Simulation summary

NaLa2TaO6 (space group P21/c) was studied in hybrid DFT (HSE06), where its theoretical band gap Eg equals 5.7 eV.

AgTaSc₂ (space group P4/mmm, No. 123) was studied in DFT (r2SCAN), where its small-sphere absorption in water over the 400–700 nm range equals 19 μm²/μm³ and its small-sphere absorption in water over the 700–1350 nm range equals 4.7 μm²/μm³.

GaIr₂CaAs (space group P4/nmm, No. 129) was studied in DFT (r2SCAN), where its Ca 3d contribution to N(EF) in states per eV per Ca atom equals 0.23, its Ir 5d contribution to N(EF) in states per eV per Ir atom equals 0.35, its Ga 4s contribution to N(EF) in states per eV per Ga atom equals 0.041, its Ga 4p contribution to N(EF) in states per eV per Ga atom equals 0.38, its As 4s contribution to N(EF) in states per eV per As atom equals 0.026 and its As 4p contribution to N(EF) in states per eV per As atom equals 0.21.

Within DFT (r2SCAN), Al₃AuPd₄La₂ (space group P4̄m2, No. 115) is found to have a free-carrier plasma frequency of 4.44 eV, a root-mean-square Fermi velocity of 5.33 ×10⁵ m/s, a λ × ρ0 of 14.0 ×10⁻¹⁶ Ω m², a minimum plasma frequency of 3.02 eV, a max. plasma freq. of 5.00 eV and a resistivity scaling figure of merit ρλ for the best axis of 10.9 ×10⁻¹⁶ Ω m².